Calculated properties

amorphous InGaZnO4 of low density (5.24 g/cm³), Ga atom (bonded to 4 O; 3.39 Å from the defect) at interstitial H (charge -1; as H on metal; nearest metals Ga at 1.6 Å, Zn at 2.4 Å, Zn at 2.4 Å, Zn at 2.8 Å and In at 3.0 Å) by r²SCAN (remark: not checked against measurements; a learned potential made the glass; usually not the lowest form at this charge; without the cell's charged background, about 0.2 eV higher per unit of positive charge; with the core hole its sign may differ) => initial-state Ga 1s binding-energy shift (relative to its element's mean in the defect-free film) 0.14 eV, initial-state Ga 1s binding-energy shift (relative to the same atom without the defect) -0.04 eV